Simulation summary

Compound & Case & Functional & Remark & N 1s BE (vs. E_vac of the adsorbate-free surface, one-point calibration to experiment) [eV] & N 1s CLS relative to the substrate component [eV] & Initial-state contribution to the N 1s core-level shift relative to the substrate peak [eV] & Final-state term of ΔE_B(N 1s) relative to the substrate peak [eV] \\
\hline
β-Si3N4(0001) surface with 6.0 NH2 and 6.0 NH groups per nm² & surface N atom (bonded to Si, and to Mo of the adsorbate; accepting an H bond from N; level with the adsorbate-free surface's top heavy atom) beside the adsorbed product of the step N-MoF5* + N2H4 → N-MoF4(NHNH2)* + HF (earlier: MoF6 binds at N-H and loses F as HF), adsorbed at an areal density of 0.67/nm² & r²SCAN ΔSCF on r²SCAN+rVV10 geometries & its lab check passed, but had no case like this; the product may have lower forms & 400.67 & 0.25 & 0.71 & -0.46 \\